With PBEsol, we obtain for substitutional carbon on the nitrogen site (C(N)) in tetragonal Zn₂AcPN₄ (I4̄2m, no. 121) (substituted fraction x = 1/16) (remark: doubtful) a net magnetic moment of the simulation cell (spin only) of 0.333 Bohr magnetons and a largest atomic spin magnetic moment of 0.105 Bohr magnetons.
With vdW-DF, we obtain for substitutional niobium on the bismuth site (Nb(Bi)) in rhombohedral perovskite AlBiO₃ (substituted fraction x = 1/8) a net magnetic moment of the simulation cell (spin only) of 2 Bohr magnetons and a largest atomic spin magnetic moment of 1.543 Bohr magnetons.
With r2SCAN+D3(BJ)-ATM, we obtain for substitutional iridium on the zinc site (Ir(Zn)) in LiNbO3-type TiZnO₃ (R3c, no. 161) (substituted fraction x = 1/8) a net magnetic moment of the simulation cell (spin only) of 1 Bohr magnetons and a largest atomic spin magnetic moment of 0.122 Bohr magnetons.
Calculations on Cu substituting for Pd in Fr2PdBr6 (Fm-3m) (1 in 4) with r2SCAN (remark: doubtful: the moment doesn't fit the electron count, so bands are partly filled on this k-mesh) yield a net magnetic moment of the simulation cell (spin only) of 1.771 Bohr magnetons and a largest atomic spin magnetic moment of 0.512 Bohr magnetons.